Relaxed structures from a DFT study of CH3 adsorbed on Co/Si-terminated CoSi(100) precovered with 1.9 (EtCp) per nm²

They can include metastable forms and reference structures, such as a clean host or a free molecule. Learned potentials proposed many of the starting structures, and made any amorphous part.

A slab (C22Co64H30Si64), relaxed in rev-vdW-DF2 with the first 64 atoms held:
180
Lattice="12.4992 0 0 0 12.4992 0 0 0 25" pbc="T T F"
Co 0 2.219 6
Co 6.25 2.219 6
Co 3.125 5.344 6
Co 9.374 5.344 6
Co 0 8.469 6
Co 6.25 8.469 6
Co 3.125 11.594 6
Co 9.374 11.594 6
Si 0.983 0 6.055
Si 7.232 0 6.055
Si 4.107 3.125 6.055
Si 10.357 3.125 6.055
Si 0.983 6.25 6.055
Si 7.232 6.25 6.055
Si 4.107 9.374 6.055
Si 10.357 9.374 6.055
Si 4.687 0.58 6.874
Si 10.937 0.58 6.874
Co 2.468 1.562 6.929
Co 8.718 1.562 6.929
Si 1.562 3.704 6.874
Si 7.812 3.704 6.874
Co 5.593 4.687 6.929
Co 11.842 4.687 6.929
Si 4.687 6.829 6.874
Si 10.937 6.829 6.874
Co 2.468 7.812 6.929
Co 8.718 7.812 6.929
Si 1.562 9.954 6.874
Si 7.812 9.954 6.874
Co 5.593 10.937 6.929
Co 11.842 10.937 6.929
Co 4.687 2.468 8.21
Co 10.937 2.468 8.21
Co 1.562 5.593 8.21
Co 7.812 5.593 8.21
Co 4.687 8.718 8.21
Co 10.937 8.718 8.21
Co 1.562 11.842 8.21
Co 7.812 11.842 8.21
Si 0.58 1.562 8.264
Si 6.829 1.562 8.264
Si 3.704 4.687 8.264
Si 9.954 4.687 8.264
Si 0.58 7.812 8.264
Si 6.829 7.812 8.264
Si 3.704 10.937 8.264
Si 9.954 10.937 8.264
Co 5.344 0 9.139
Co 11.594 0 9.139
Si 3.125 0.983 9.084
Si 9.374 0.983 9.084
Co 2.219 3.125 9.139
Co 8.469 3.125 9.139
Si 0 4.107 9.084
Si 6.25 4.107 9.084
Co 5.344 6.25 9.139
Co 11.594 6.25 9.139
Si 3.125 7.232 9.084
Si 9.374 7.232 9.084
Co 2.219 9.374 9.139
Co 8.469 9.374 9.139
Si 0 10.357 9.084
Si 6.25 10.357 9.084
Co 0.017 2.224 10.425
Co 6.266 2.222 10.415
Co 3.144 5.356 10.414
Co 9.387 5.351 10.421
Co 0.023 8.471 10.42
Co 6.274 8.477 10.416
Co 3.134 11.587 10.418
Co 9.386 11.601 10.423
Si 4.107 3.127 10.488
Si 10.362 3.132 10.485
Si 0.985 6.249 10.491
Si 7.235 6.244 10.491
Si 4.11 9.384 10.487
Si 10.361 9.377 10.485
Si 0.978 12.481 10.495
Si 7.231 12.487 10.498
Si 4.688 0.565 11.285
Si 10.947 0.573 11.293
Co 2.481 1.524 11.298
Co 8.72 1.555 11.331
Si 1.58 3.686 11.299
Si 7.824 3.677 11.341
Co 5.599 4.655 11.317
Si 4.705 6.825 11.287
Si 10.966 6.805 11.31
Co 2.48 7.81 11.336
Co 8.733 7.803 11.332
Si 1.575 9.924 11.349
Co 5.599 10.907 11.324
Co 11.842 10.905 11.324
Co 11.866 4.647 11.352
Si 7.829 9.93 11.35
Co 4.742 2.484 12.584
Co 10.989 2.494 12.588
Co 1.611 5.587 12.579
Co 7.825 5.571 12.59
Co 4.753 8.748 12.581
Co 10.992 8.731 12.579
Co 1.572 11.812 12.592
Co 7.824 11.82 12.604
Si 6.86 1.546 12.82
Si 9.946 4.644 12.803
Si 0.597 7.79 12.834
Si 6.868 7.815 12.818
Si 0.607 1.558 12.85
Si 3.742 4.676 12.865
Si 3.712 10.899 12.874
Si 9.968 10.899 12.874
Si 3.21 0.911 13.433
Si 9.477 0.892 13.437
Co 2.252 3.049 13.38
Co 5.352 6.231 13.37
Co 11.588 6.178 13.432
Si 3.253 7.149 13.434
Si 9.485 7.128 13.441
Co 5.317 12.478 13.37
Co 11.58 12.476 13.377
Co 8.545 9.227 13.542
Co 8.526 2.985 13.552
Si 0.138 4.044 13.575
Si 6.283 4.061 13.565
Co 2.279 9.216 13.56
Si 0.016 10.316 13.583
Si 6.285 10.332 13.608
H 11.688 5.91 15.23
H 11.906 0.202 15.33
C 12.135 4.845 15.266
C 7.572 2.727 15.403
H 5.703 6.497 15.368
C 1.34 9.019 15.431
C 7.649 8.982 15.401
C 6.363 3.604 15.526
C 0.192 9.983 15.547
H 7.521 1.654 15.563
H 7.577 7.913 15.585
C 6.465 9.889 15.578
C 8.698 3.53 15.713
H 1.217 7.957 15.651
C 2.527 9.763 15.656
C 8.807 9.761 15.66
H 5.497 0.081 15.816
H 5.407 3.165 15.833
H 11.394 4.262 15.826
H 9.688 3.132 15.928
H 0.556 4.966 15.856
H 3.495 9.318 15.884
H 9.792 9.34 15.852
H 1.446 1.514 15.991
H 5.529 9.46 15.953
H 11.75 9.627 15.981
C 2.149 11.114 16.043
C 6.843 4.853 16.123
C 0.784 11.234 16.053
C 8.221 4.827 16.154
C 7.005 11.112 16.192
C 8.376 11.059 16.151
H 2.855 11.915 16.258
C 12.459 12.451 16.293
H 4.015 4.96 16.388
H 8.863 5.66 16.445
C 5.932 6.007 16.369
H 9.048 11.867 16.448
C 6.131 12.223 16.668
C 0.714 1.192 16.75
H 0.023 2.03 16.924
H 6.45 6.787 16.949
H 6.745 0.581 16.98
C 4.594 5.653 17.019
H 11.636 12.212 16.992
H 3.983 6.558 17.161
H 4.591 10.951 17.581
H 1.257 0.997 17.688
C 5.223 11.813 17.836
H 4.746 5.182 18.002
H 4.561 0.143 18.128
H 5.831 11.537 18.71

A slab (C22Co64H30Si64), relaxed in rev-vdW-DF2 with the first 64 atoms held:
180
Lattice="12.4992 0 0 0 12.4992 0 0 0 25" pbc="T T F"
Co 0 2.219 6
Co 6.25 2.219 6
Co 3.125 5.344 6
Co 9.374 5.344 6
Co 0 8.469 6
Co 6.25 8.469 6
Co 3.125 11.594 6
Co 9.374 11.594 6
Si 0.983 0 6.055
Si 7.232 0 6.055
Si 4.107 3.125 6.055
Si 10.357 3.125 6.055
Si 0.983 6.25 6.055
Si 7.232 6.25 6.055
Si 4.107 9.374 6.055
Si 10.357 9.374 6.055
Si 4.687 0.58 6.874
Si 10.937 0.58 6.874
Co 2.468 1.562 6.929
Co 8.718 1.562 6.929
Si 1.562 3.704 6.874
Si 7.812 3.704 6.874
Co 5.593 4.687 6.929
Co 11.842 4.687 6.929
Si 4.687 6.829 6.874
Si 10.937 6.829 6.874
Co 2.468 7.812 6.929
Co 8.718 7.812 6.929
Si 1.562 9.954 6.874
Si 7.812 9.954 6.874
Co 5.593 10.937 6.929
Co 11.842 10.937 6.929
Co 4.687 2.468 8.21
Co 10.937 2.468 8.21
Co 1.562 5.593 8.21
Co 7.812 5.593 8.21
Co 4.687 8.718 8.21
Co 10.937 8.718 8.21
Co 1.562 11.842 8.21
Co 7.812 11.842 8.21
Si 0.58 1.562 8.264
Si 6.829 1.562 8.264
Si 3.704 4.687 8.264
Si 9.954 4.687 8.264
Si 0.58 7.812 8.264
Si 6.829 7.812 8.264
Si 3.704 10.937 8.264
Si 9.954 10.937 8.264
Co 5.344 0 9.139
Co 11.594 0 9.139
Si 3.125 0.983 9.084
Si 9.374 0.983 9.084
Co 2.219 3.125 9.139
Co 8.469 3.125 9.139
Si 0 4.107 9.084
Si 6.25 4.107 9.084
Co 5.344 6.25 9.139
Co 11.594 6.25 9.139
Si 3.125 7.232 9.084
Si 9.374 7.232 9.084
Co 2.219 9.374 9.139
Co 8.469 9.374 9.139
Si 0 10.357 9.084
Si 6.25 10.357 9.084
Co 0.017 2.224 10.42
Co 6.268 2.233 10.422
Co 3.153 5.361 10.414
Co 9.382 5.356 10.425
Co 0.02 8.472 10.42
Co 6.275 8.473 10.421
Co 3.133 11.585 10.418
Co 9.388 11.588 10.419
Si 4.111 3.134 10.481
Si 10.364 3.129 10.486
Si 7.232 6.25 10.508
Si 0.988 6.252 10.488
Si 4.113 9.379 10.483
Si 10.358 9.374 10.49
Si 0.977 12.48 10.492
Si 7.231 12.484 10.486
Si 4.688 0.567 11.285
Si 10.945 0.571 11.29
Co 2.473 1.523 11.288
Co 8.728 1.53 11.299
Si 1.579 3.687 11.288
Si 7.828 3.687 11.308
Co 11.87 4.652 11.349
Si 4.726 6.813 11.328
Si 10.963 6.809 11.315
Co 2.478 7.816 11.331
Si 1.573 9.928 11.347
Si 7.825 9.922 11.349
Co 5.592 10.908 11.325
Co 11.844 10.905 11.327
Co 5.606 4.672 11.37
Co 8.727 7.8 11.356
Co 4.724 2.482 12.566
Co 10.995 2.491 12.583
Co 1.619 5.594 12.578
Co 7.825 5.568 12.627
Co 4.745 8.735 12.578
Co 10.991 8.733 12.587
Co 1.571 11.818 12.592
Co 7.824 11.822 12.579
Si 0.608 1.561 12.849
Si 6.856 1.551 12.825
Si 3.738 4.67 12.807
Si 9.961 4.663 12.791
Si 0.598 7.798 12.835
Si 6.844 7.781 12.859
Si 3.708 10.899 12.868
Si 9.963 10.9 12.865
Si 3.202 0.917 13.421
Si 9.467 0.911 13.43
Co 8.521 3.025 13.404
Co 2.253 3.053 13.365
Co 11.591 6.185 13.437
Si 3.226 7.163 13.42
Co 5.315 12.482 13.372
Co 11.573 12.482 13.376
Si 9.489 7.146 13.467
Si 0.152 4.044 13.562
Si 6.356 3.967 13.586
Co 5.325 6.183 13.564
Co 2.276 9.226 13.563
Co 8.528 9.233 13.551
Si 0.019 10.325 13.589
Si 6.277 10.331 13.571
H 11.645 5.834 15.245
C 12.096 4.773 15.256
H 5.537 0.194 15.375
H 11.951 0.226 15.35
C 4.886 5.162 15.387
C 1.339 9.026 15.434
C 7.613 9.127 15.438
H 8.645 3.378 15.482
C 5.806 3.986 15.518
H 3.805 5.049 15.479
C 6.474 10.095 15.547
H 1.2 7.966 15.646
H 7.485 8.069 15.635
C 8.81 9.854 15.648
C 0.203 10.005 15.556
H 11.329 4.151 15.733
C 2.537 9.753 15.664
H 5.393 3.002 15.773
C 5.611 6.306 15.806
H 0.484 4.866 15.9
H 3.498 9.293 15.892
H 9.774 9.398 15.868
H 1.506 1.519 15.996
H 5.163 7.273 16.034
H 11.76 9.66 15.996
H 5.532 9.761 16.001
C 8.449 11.216 16.004
C 7.085 11.355 16.001
H 6.941 0.984 16.124
C 2.177 11.106 16.058
C 0.814 11.247 16.065
C 6.292 0.099 16.212
C 6.991 4.492 16.218
H 9.162 12.018 16.202
C 6.888 5.859 16.325
H 2.897 11.894 16.282
C 0.005 12.473 16.31
C 8.179 3.645 16.49
H 7.661 6.506 16.738
C 0.775 1.206 16.761
H 0.094 2.051 16.936
H 7.865 2.67 16.899
H 9.634 5.204 16.956
H 11.685 12.242 17.017
C 9.235 4.275 17.389
C 5.512 0.131 17.532
H 4.875 1.028 17.592
H 10.077 3.588 17.553
H 4.867 11.745 17.636
H 1.322 1.008 17.696
H 6.204 0.143 18.386
H 8.803 4.519 18.371
